Crystal & Case & Theory & Remark & A(¹¹B) principal value (smallest in magnitude) [MHz] & Intermediate-magnitude principal value of the ¹¹B hyperfine tensor [MHz] & Principal ¹¹B hyperfine coupling constant with the largest absolute value [MHz] & Core spin-polarisation contribution to the ¹¹B Fermi contact term [MHz] \\
\hline
rock salt magnesium oxide & complex of a boron atom occupying a magnesium lattice site and a titanium atom occupying a magnesium lattice site, charge -1, spin 1, about Cs symmetry, nucleus: B with 1 O at 1.35 Å, 1 Ti at 2.17 Å and 2 Mg at 2.51 Å, part of the defect, 2.17 Å from the atom with the most spin & HSE06 & in a test radical the isotropic part was over 25% off the all-electron value & 82.0 & 92.0 & 129 & -10.8 \\